Q: What does SG4 give for a (010) slab of monoclinic Zr2IrZn (No. 11) (4.3 Å thin film) (remark: doubtful: it includes the strain energy of another functional's geometry)?
A: The surface formation energy is 1.93 J m⁻².